compound, space group, case, theory, remark, ΔE_sub [eV]
tetragonal CrTa2, #139, "substitutional Ti on the Cr site, 1 out of 9", r2SCAN+rVV10, -, 0.34
cubic RhLiNa2H6, #225, "substitutional Pb on the Li site, 1 out of 4", LDA, doubtful: it includes the strain energy of another functional's geometry, 3.57
trigonal Pt2HfSSe5, #156, "substitutional Te on the Se site (site 5 of 5), 1 out of 20", optB88-vdW, doubtful: it includes the strain energy of another functional's geometry, 0.87
tetragonal Al2CuRh3, #123, "substitutional Sn on the Al site, 1 out of 8", HSE06, -, 1.45